Calculated properties

crystal, symmetry, system, method, remark, result, measured
HfNbN2, P-6m2, -, r2SCAN, -, density 11.24 g/cm³; mean NN distance 2.225 Å; a 3.036 Å; unit-cell edge length c 5.542 Å; average Nb-site bond length (6 nearest neighbors) 2.215 Å, -
boron phosphide, P-6m2, -, rVV10, -, density 2.082 g/cm³; mean NN distance 1.861 Å; a 3.224 Å; unit-cell edge length c 7.404 Å; closest interatomic contact involving boron 1.861 Å, BP (F-43m): density 2.9 g/cm³
CoPd3GeSi3, Pm, -, PBE, -, density 7.640 g/cm³; mean NN distance 2.400 Å; a 5.610 Å; unit-cell edge length b 3.375 Å; unit-cell edge length c 6.143 Å; interaxial angle β in the conventional cell 90.48 degrees, -
TaSSe, P-6m2, -, PBE+D3(BJ), -, density 8.026 g/cm³; mean NN distance 2.533 Å; a 3.361 Å; unit-cell edge length c 12.35 Å; average Ta-site bond length (6 nearest neighbors) 2.533 Å, -
Cu2ZnHfO4, P-3m1, -, PBE, -, density 6.919 g/cm³; mean NN distance 1.903 Å; a 3.235 Å; unit-cell edge length c 11.52 Å; average Zn-site bond length (6 nearest neighbors) 2.136 Å, -
Li3NbS4, P-43m, +1.5% biaxial strain in the (001) plane, PBEsol, -, density 1.798 g/cm³; mean NN distance 2.365 Å; minimum first-shell coordination distance d_min of S 2.266 Å; longest S bond length in the first coordination shell 2.538 Å; perpendicular strain ε⊥ along the (001) normal -0.132 %, "unstrained Li3NbS4 (rock salt): density 2.92 g/cm³ (powder, mechanochemically prepared, may contain amorphous phase, gas pycnometry)"
Cu2Co3Ni3, P4mm, -, PBEsol, -, density 9.377 g/cm³; mean NN distance 2.448 Å; a 3.495 Å; unit-cell edge length c 6.956 Å; average Cu-site bond length (12 nearest neighbors) 2.468 Å, -
MgPbO2, P4mm, -, rev-vdW-DF2, -, density 6.190 g/cm³; mean NN distance 2.144 Å; a 3.985 Å; unit-cell edge length c 13.36 Å; average Pb-site bond length (4 nearest neighbors) 2.330 Å, -
HfZrCN, R3m, -, PBEsol, -, density 10.20 g/cm³; mean NN distance 2.281 Å; a 3.241 Å; unit-cell edge length c 15.89 Å; closest interatomic contact involving zirconium 2.299 Å, -
BaCaTi2O6, Pmm2, -, PBE, -, density 4.697 g/cm³; mean NN distance 2.022 Å; a 3.882 Å; unit-cell edge length b 7.780 Å; unit-cell edge length c 4.321 Å; average Ca-site bond length (12 nearest neighbors) 2.806 Å, -
MgCdTe2, I-42d, -, PBE, -, density 4.606 g/cm³; mean NN distance 2.829 Å; a 6.556 Å; unit-cell edge length c 13.15 Å; closest interatomic contact involving cadmium 2.868 Å, -
ZrNb2Mo3N6, P3m1, -, r2SCAN, -, density 8.444 g/cm³; mean NN distance 2.198 Å; a 2.915 Å; unit-cell edge length c 17.34 Å; average Zr-site bond length (6 nearest neighbors) 2.308 Å, -
Ga3PAs2, Cc, -, PBEsol, -, density 4.961 g/cm³; mean NN distance 2.388 Å; a 6.838 Å; unit-cell edge length b 11.85 Å; unit-cell edge length c 6.836 Å; interaxial angle β in the conventional cell 109.4 degrees, -
Al3PAsSb, P3m1, -, PBEsol, -, density 3.564 g/cm³; mean NN distance 2.448 Å; a 4.072 Å; unit-cell edge length c 10.01 Å; average Al-site bond length (4 nearest neighbors) 2.500 Å, -
RbCuVN2, P-4m2, -, PBEsol, -, density 4.822 g/cm³; mean NN distance 2.156 Å; a 3.503 Å; unit-cell edge length c 6.398 Å; average Rb-site bond length (6 nearest neighbors) 2.987 Å, -
TaWCN, Cm, -, PBE, -, density 15.03 g/cm³; mean NN distance 2.192 Å; a 7.672 Å; unit-cell edge length b 2.944 Å; unit-cell edge length c 5.105 Å; interaxial angle β in the conventional cell 131.5 degrees, -
InGaN2, P-4m2, -, PBE, -, density 6.397 g/cm³; mean NN distance 2.039 Å; a 3.377 Å; unit-cell edge length c 4.838 Å; average N-site bond length (4 nearest neighbors) 2.080 Å, -
PdS, Fm-3m, -, PBE, -, density 7.131 g/cm³; mean NN distance 2.526 Å; a 5.053 Å; closest interatomic contact involving palladium 2.526 Å, PdS (P42/m): density 6.7 g/cm³ (300 K)
VSiC2, P3m1, -, PBEsol, -, density 3.944 g/cm³; mean NN distance 1.900 Å; a 3.111 Å; unit-cell edge length c 10.35 Å; average V-site bond length (4 nearest neighbors) 1.941 Å, -
SiSn, I212121, -, r2SCAN, -, density 4.540 g/cm³; mean NN distance 2.505 Å; a 5.981 Å; unit-cell edge length b 5.991 Å; unit-cell edge length c 11.98 Å; average Sn-site bond length (4 nearest neighbors) 2.696 Å, -
InGaAsSb, P222_1, -, PBE, -, density 5.322 g/cm³; mean NN distance 2.625 Å, -
Ni2Si5, P4/mmm, -, PBE, -, density 4.410 g/cm³; mean NN distance 2.379 Å; a 2.721 Å; unit-cell edge length c 26.21 Å; mean distance between the Ni site and its first-shell neighbors 2.481 Å, -
Cu, Fm-3m, +2% biaxial strain in the (001) plane, PBEsol, -, density 9.260 g/cm³; mean NN distance 2.507 Å; minimum first-shell coordination distance d_min of Cu 2.507 Å; longest Cu bond length in the first coordination shell 2.566 Å, unstrained Cu (Fm-3m): density 8.93 g/cm³ (wire)
alpha-magnesium, -, -, PBE, -, density 1.771 g/cm³; mean NN distance 3.159 Å; a 3.206 Å; unit-cell edge length c 5.120 Å; average Mg-site bond length (12 nearest neighbors) 3.182 Å, "density 1.74 g/cm³ (cast), a = 3.21, c = 5.21 Å (hcp, 298 K)"
lanthanum tantalate, Pmn2_1, -, PBEsol, -, density 4.423 g/cm³; mean NN distance 1.961 Å; a 4.022 Å; unit-cell edge length b 6.785 Å; unit-cell edge length c 10.56 Å; average La-site bond length (5 nearest neighbors) 2.329 Å, -
BaCaMn2O6, P4/mmm, -, PBE, not the ground state, density 5.510 g/cm³; mean NN distance 2.085 Å; a 5.484 Å; unit-cell edge length c 3.840 Å; average Mn-site bond length (6 nearest neighbors) 1.934 Å, -
cubic rubidium tin iodide, -, -, PBEsol, -, density 4.180 g/cm³; mean NN distance 3.328 Å; a 6.148 Å; average Sn-site bond length (6 nearest neighbors) 3.074 Å, -
Nb4AsP3, Cm, -, PBEsol, -, density 7.027 g/cm³; mean NN distance 2.527 Å; a 6.699 Å; unit-cell edge length b 6.699 Å; unit-cell edge length c 11.85 Å; interaxial angle β in the conventional cell 106.4 degrees, -
rhombohedral LaOF, R-3m, -, PBEsol, -, density 6.203 g/cm³; mean NN distance 2.439 Å; a 4.011 Å; unit-cell edge length c 20.05 Å; closest interatomic contact involving lanthanum 2.381 Å, "a = 4.051, c = 20.213 Å (β); LaOF (phase not stated): density 6.02 g/cm³"
B3 magnesium oxide, -, -, LDA, -, density 2.890 g/cm³; mean NN distance 1.959 Å; a 4.524 Å; average Mg-site bond length (4 nearest neighbors) 1.959 Å, "MgO (periclase, Fm-3m): density 3.58 g/cm³ (298 K)"
CuZnO2, P4/nmm, -, rev-vdW-DF2, -, density 5.412 g/cm³; mean NN distance 1.974 Å; a 3.896 Å; unit-cell edge length c 6.506 Å; average Cu-site bond length (4 nearest neighbors) 1.967 Å, -
PbGeO2, Cmc2_1, -, PBE, -, density 7.413 g/cm³; mean NN distance 1.990 Å; a 4.957 Å; unit-cell edge length b 5.133 Å; unit-cell edge length c 10.98 Å; average Pb-site bond length (5 nearest neighbors) 2.560 Å, -